- hydroxylated α-Al2O3(0001), with 15.3 bridging OH per nm², N atom (in C4H13N2Si; bonded to 2 C and Si; accepting an H bond from O; one of 2 alike) of the adsorbed product of the step O-H* + SiH(NMe2)3 → O-SiH(NMe2)2* + HNMe2, coverage 0.73 per nm²: r2SCAN ΔSCF on r2SCAN+rVV10 geometries (remark: not checked against measurements; the product may have lower forms) N 1s XPS chemical shift vs. gas-phase SiH[N(CH3)2]3 (N bonded to 2 C and Si) -0.78 eV, initial-state N 1s binding-energy shift vs. N bound to 2 C and Si in gas-phase tris(dimethylamino)silane (TDMAS) 0.04 eV
- reaction of adsorbed Al(N(CH3)2)3 with adsorbed RuCl2(CO)3 to give adsorbed Al(N(CH3)2)3Cl and RuCl(CO)3 on the Al/Ru-terminated (110) surface of RuAl: harmonic transition-state theory on rev-vdW-DF2 (remark: this method missed its lab check on barriers; the saddle is only one stage's, and another may be higher; a much lower path may exist; DFT didn't follow the whole path) log10 of the forward rate constant in s⁻¹ at 200 °C, per site at unit coverages -19.9, log10 of the forward rate constant in s⁻¹ at 300 °C, per site at unit coverages -14.1, log10 of the forward rate constant in s⁻¹ at 400 °C, per site at unit coverages -10.0, log10 of the reverse rate constant in s⁻¹ at 300 °C, per site at unit coverages -16.5
- thermal ALD of W on W(110) from WOF4, then HI, then H2, doses: 10 Pa for 2 s then 100 Pa for 10 s then 100 Pa for 10 s, with 5 s purges: a mean-field microkinetic model on optB88-vdW//rev-vdW-DF2 (worse than guessing on published processes) (remark: this model missed its lab check; saturation is unsure, as dense layers rebuild the surface; no growth of W; that may be false, as this functional puts deposition too far uphill; the outcome rests on a by-product's vapour pressure, which is very unsure) net number of W atoms deposited per unit area per cycle at 200 °C 0.00 atoms/nm²
- amorphous InGaZnO4, Zn atom (bonded to 5 O; 3.60 Å from the defect) at an O vacancy with one H 3.4 Å away (charge -1; as H on metal; the missing O was bonded to 3 In and 1 Ga; the metals nearest to the vacant site are Ga at 1.5 Å, Zn at 1.9 Å, Ga at 2.2 Å, Zn at 3.2 Å and Ga at 3.3 Å): r2SCAN meta-GGA (remark: such values missed their lab check; a learned potential made the glass; metals trap two of the electrons, and in HSE06 such forms are almost never as stable as charge +1) C_Q(⁶⁷Zn) 17.7 MHz, asymmetry parameter η of the electric field gradient tensor 0.31
- HfO$_{2}$/SiO$_{2}$ on Si$_{0.75}$Ge$_{0.25}$(001) pseudomorphically strained to Si, O atom (bonded to 2 Si at 1.65 to 1.66 Å with an angle of 160°; 2.7 Å from the defect's centre; 2.4 Å into the amorphous SiO2 from the Si0.75Ge0.25/SiO2 interface at the channel's upper face) at a Si dangling bond (backed by one Ge, one O and one Si) with added OH (charge 0; 0.2 Å into the amorphous SiO2 from the Si0.75Ge0.25/SiO2 interface at the channel's upper face) in a stack: HSE06 hybrid DFT (remark: one small model of the interface; the alloy is an ordered stand-in) ground-state intrinsic atomic orbital charge q$_{IAO}$ of O -0.91 e
- gas-phase conversion of GeH$_{3}$OH to GeH$_{2}$(OH)$_{2}$ via protonolysis by H$_{2}$O with release of H$_{2}$: transition-state theory with Eckart tunneling on PBE0-D3(BJ)//ωB97X-D3(BJ) (remark: the same calculation in ωB97M-V missed its lab check on rates) log10 k$_{HPL}$ at 100 °C (k in cm³/molecule/s) -34.4, log10 k$_{HPL}$ at 200 °C (k in cm³/molecule/s) -30.1, log10 k$_{HPL}$ at 300 °C (k in cm³/molecule/s) -27.2, log10 k$_{HPL}$ at 400 °C (k in cm³/molecule/s) -25.1
- gas-phase dissociative electron attachment e⁻ + Nb(vinyl)Cl4 → Nb(vinyl)Cl3⁻ + Cl: CCSD(T)//ωB97X-D3(BJ) (remark: not checked against measurements; some of this molecule's thresholds have a large triples correction) 0 K thermochemical threshold energy 0.90 eV
- 2H-aluminum nitride, Sc-Be pair ($\mathrm{Sc_{Al}}$–$\mathrm{Be_{Al}}$), charge 0, spin 1/2, about C1 symmetry, nucleus: Al with 4 N at 1.87 to 1.90 Å, 1.88 Å from the atom with the most spin, the lower in isotropic coupling's size of 2 such: PBEsol on HSE06 geometries ²⁷Al quadrupolar coupling constant 4.80 MHz, site spin magnetisation (Voronoi-cell integration) 0.001 electrons
- hydroxylated m-ZrO$_{2}$(-111) at a bridging OH coverage of 4.5 nm⁻², C atom (in C9H17N2O3Zr; bonded to 2 H, N and O) of the adsorbed product of the step O-Zr(C5H5)(NMe2)2* + O3 → O-Zr(C5H5)(NMe2)(NMeCH2-OOOH)* (earlier: ZrCp(NMe2)3 binds at O-H and loses NMe2 as HNMe2), adsorbed at a surface density of 0.75 × 10¹⁴ per cm²: HSE06 ΔSCF on r2SCAN+rVV10 geometries (remark: not checked against measurements; the product may have lower forms) carbon 1s binding energy minus that of carbon bonded to 3 hydrogen atoms and one nitrogen atom in gaseous ZrCp(NMe2)3 0.87 eV
- In-Zn-O in the amorphous phase (In:Zn at. ratio 1:5), O atom (bonded to 3 Zn; 2.81 Å from the defect) at an O vacancy holding one H (charge +1; as H on metal; the missing O was bonded to 4 Zn; nearest metals Zn at 1.9 Å, Zn at 2.0 Å, Zn at 2.1 Å, Zn at 2.1 Å and Zn at 3.5 Å): HSE06 on r2SCAN geometries (remark: such values missed their lab check; a learned potential made the glass) nuclear quadrupole coupling constant C_Q of ¹⁷O 4.72 MHz
- hydrogen-passivated Si(100)-2×1 surface with one hydrogen atom on each dimer atom, etch step (*Si)2(*SiH)SiH + Br(g) → (*Si)2(*SiH)Si• + HBr(g) (Br• taking H), lateral cell size: 1.18 nm²: HSE06-D3(BJ)//r2SCAN+rVV10 (remark: not checked against measurements; without the halogen atom's spin-orbit coupling) overall reaction energy (isolated reactants to isolated products) -0.51 eV
- gas-phase dissociation RhCp(CO)(thf)⁻ (in loosely held pieces) → RhCp(thf)⁻ (as loosely held pieces) + CO, thf: tetrahydrofuran: ωB97M-V//ωB97X-D3(BJ) (remark: not checked against measurements; a ground state's spin is unsure) dissociation energy at 0 K 2.73 eV
- MgZnSe2 (space group P-4m2), interstitial Cr, an ordered alloy, in the growth that favours it most, with chemical potentials relative to the elements of 0 eV for Cr: r2SCAN+rVV10 with HSE06 band edges (remark: a lower state may be missing; an unsure finite-size correction; not checked against measurements) E$_{f}$(q = +3, E$_{F}$ = E$_{VBM}$) -0.88 eV
- Ni(CH2CHCH2)Cp adsorbed on Al/Ni-terminated NiAl(110) precovered with 5.3 CH3 per nm², periodic surface cell of 0.94 square nanometres: rev-vdW-DF2 maximum Ni-C bond length within the adsorbate 2.15 Å, max. C-C bond length (adsorbate) 1.45 Å
- ordered Ga$_{0.75}$Al$_{0.25}$P (space group P-43m), F at an interstitial site ($\mathrm{F_{i}}$), atomically ordered alloy: DD-RSH-CAM shortest F–P separation, defect charge +1 1.71 Å, shortest F–Al separation, defect charge -1 1.84 Å
- (CH3)2NNH2* dissociation to N(CH3)2* + NH2* on Ru(0001) with 0.6 p-cymene/nm² preadsorbed, 1.59 nm² cell, cymene: p-cymene: r2SCAN+rVV10//rev-vdW-DF2 (remark: the same calculation in rev-vdW-DF2 missed its lab check on clean surfaces' barriers) activation barrier relative to the adsorbed reactant 0.45 eV
- hexagonal La2O3 (space group P-3m1), Ti on La's site, charge 0, spin 1/2, about Cs symmetry, nucleus: La with 7 O at 2.37 to 2.79 Å, 3.95 Å from the atom with the most spin, mean of 2 alike: r2SCAN on HSE06 geometries site spin magnetisation (Voronoi-cell integration) 0.005 electrons
- gas-phase conversion of Ti(OH)$_{2}$Br$_{2}$ to Ti(OH)$_{3}$Br via protonolysis by H$_{2}$O with release of HBr: transition-state theory with Eckart tunneling on PBE0-D3(BJ)//ωB97X-D3(BJ) (remark: the same calculation in ωB97M-V missed its lab check on rates) log10 k$_{HPL}$ at 100 °C (k in cm³/molecule/s) -16.4, log10 k$_{HPL}$ at 200 °C (k in cm³/molecule/s) -15.8, log10 k$_{HPL}$ at 300 °C (k in cm³/molecule/s) -15.4, log10 k$_{HPL}$ at 400 °C (k in cm³/molecule/s) -15.1
- amorphous phase of In-Ga-Zn-O with 1:4:1 cation stoichiometry, O atom (bonded to 3 Ga; 3.24 Å from the defect) at interstitial H (charge +1; as a hydroxyl; nearest metals Ga at 2.4 Å, Zn at 2.5 Å, Ga at 3.1 Å, Ga at 3.2 Å and Ga at 3.3 Å): HSE06 on r2SCAN geometries (remark: such values missed their lab check; a learned potential made the glass; includes a lasting rearrangement of the glass) nuclear quadrupole coupling constant C_Q of ¹⁷O 6.57 MHz
- amorphous Ga-Zn oxide (Ga:Zn = 1:2), O atom (bonded to 1 Ga and 2 Zn; to 1 Ga and 3 Zn without the defect; 2.75 Å from the defect) at interstitial H (charge -1; as H on metal; nearest metals Zn at 1.6 Å, Zn at 1.8 Å, Ga at 3.2 Å, Ga at 3.4 Å and Zn at 3.5 Å): r2SCAN meta-GGA (remark: not checked against measurements; a learned potential made the glass; usually not the lowest form at this charge; includes a lasting rearrangement of the glass; without the cell's charged background, about 0.2 eV higher per unit of positive charge; with the core hole its sign may differ) initial-state O 1s core-level binding energy shift relative to the O average in the defect-free film -0.49 eV, initial-state ΔBE(O 1s) vs. the same atom without the defect -0.50 eV
- the aqueous cleavage of the Si-N bond of Si(OH)3-NHSiH3 (a cluster model of silicon nitride) by OH⁻, 1 further explicit water, etchant at 1 mol/L, associative path: LC-ωPBE-D3(BJ)/SMD//B3LYP-D4 (remark: this method missed its lab check; the change with temperature is unreliable; with so few waters the barrier may be far off; ωB97M-V's Si-N barriers are far below those from measured etch rates) log₁₀(k$_{TST}$/s⁻¹) per bond (80 °C, [etchant] = 1 M) 4.9
- wurtzite ZnO(10-10) fluorinated to 11.9 F/nm², Cl atom (bonded to 2 Zn of the surface) of reacted AlCl3 (split into AlCl2 (on F and O) and Cl (on Zn)), adsorbed at a surface density of 0.75 × 10¹⁴ per cm²: r2SCAN+rVV10 (remark: the surface is metastable, as it has a lower form; other products may be lower) shortest adsorbate–surface Cl–Zn distance 2.27 Å, max. Cl-Zn bond length (adsorbate-substrate) 2.29 Å, z coordinate relative to the highest non-hydrogen atom of the slab without adsorbate -0.1 Å
- SiH$_{4}$ adsorbed on Cl-precovered Rh(211) with 5.6 Cl atoms per nm², periodic surface cell of 1.07 square nanometres: rev-vdW-DF2 (remark: this method missed its lab check on clean surfaces; an adsorbed state may be short-lived; only a state on top of the layer, and a chemisorbed one may have been missed; it may split as it lands) adsorption energy (negative values indicate binding) -0.18 eV
- tantalum nitride (Ta$_{4}$N$_{3}$) (space group I4/mmm), Cd interstitial migration, vacancy-ordered B1 superstructure: optB86b-vdW on r2SCAN geometries (remark: not checked against measurements) migration barrier within the (001) plane 3.91 eV, upper bound on the 3D migration barrier 5.51 eV, formation energy of the highest transition state for Cd migration, referenced to bulk Cd 11.70 eV
- rutile stannic oxide, Cd dopant on a Sn site ($\mathrm{Cd_{Sn}}$), ground-state configuration in each charge state: r2SCAN meta-GGA (remark: not checked against measurements) charge-state transition level (0/1-) referenced to the VBM 0.39 eV, pressure coefficient of ε(0/-1) − E$_{V}$ 19 meV/GPa, pressure coefficient of E$_{C}$ − ε(0/-1) 35 meV/GPa
- cubic gallium(III) arsenide, As interstitial ($\mathrm{As_{i}}$), total magnetic moment 0 μB for q = +1 and 1 μB for q = 0, metastable configuration at q = 0: HISS offset ΔQ of the potential energy curve minima for charge states +1 and 0 13.33 amu^½ Å, largest shift in atomic position between the relaxed +1 and 0 charge states 0.76 Å
- isolated Ta adatom on the clean p(2×2) buckled-dimer Ge(100) surface, not restricted to non-reactive adsorption: rev-vdW-DF2 (remark: the same calculation in r2SCAN+rVV10 missed its lab check; may include a change of the surface itself; an atom lies within the surface; it reacts with the surface, and a lower structure may well be missing) binding energy relative to the free atom (positive = bound) 7.32 eV
- ferromagnetic Ni(111) with one Ni atom at a depth of 2.0 Å replaced by Zr: RPBE on rescaled rev-vdW-DF2 geometries (remark: the same calculation in rev-vdW-DF2 missed its lab check on pure metals) energy to replace one nickel atom with zirconium, using solid zirconium and ferromagnetic solid nickel as reservoirs -1.14 eV, segregation energy E$_{seg}$ with respect to the same type of site at a depth of 4.0 Å (negative if this site is favoured) -0.33 eV
- SiH2Cl adsorbed on Si-terminated IrSi(011) (axes b < a < c) precovered with 19.1 Ir per nm², 1.57 nm² cell: r2SCAN+rVV10//rev-vdW-DF2 (remark: the same calculation in rev-vdW-DF2 missed its lab check on clean surfaces; an adsorbed state may be short-lived) energy of formation from SiH$_{4}$(g), HCl(g) and H$_{2}$(g) -2.78 eV, ΔE$_{ads}$ relative to the clean surface (positive = weaker adsorption) -0.08 eV
- aqueous cleavage of the Si-O bond of Si(CH3)(OH)2-OSiH3 (a cluster model of a low-k organosilicate) by water (helped by F⁻), with 3 extra explicit water molecules and 1 M etchant, via an associative route: LC-ωPBE-D3(BJ)/SMD//B3LYP-D4 (remark: this method missed its lab check) G(adduct intermediate) − G(separated reactants) at 25 °C 80.7 kJ/mol, Gibbs free energy of TS2 (Si–O bond cleavage with H transfer) relative to the separated reactants at 25 °C 91.2 kJ/mol
- amorphous SiO$_{2}$ with a surface OH density of 4.1 nm⁻², band of the Si-O stretch of OH bonded to Si (mixed with the Si-O stretch of O bonded to Hf and Si; the higher in wavenumber of 2 such; one mode per cell) at the reacting site after the step O-H* + O-HfI3* → (O)2HfI2* + HI (earlier: HfI4 binds at O-H and loses I as HI), slab model with a cell area of 1.5 nm²: r2SCAN+rVV10 (remark: not checked against measurements; one small patch, and a learned potential made the glass; the product may have lower forms) IR intensity per cell with the field normal to the surface 50 km/mol
- interstitially incorporated C close to where the SiO$_{2}$ film meets the Si(001) substrate in model 2, 1.3 Å into the Si from interface 1, bonded to 3 Si at charge +1, bonded to 3 Si at charge -2: HSE06 hybrid DFT (remark: one site in one model; shallow levels aren't counted) stable charge q for E$_{V}$ ≤ E$_{F}$ ≤ E$_{C}$ of Si 0.00 e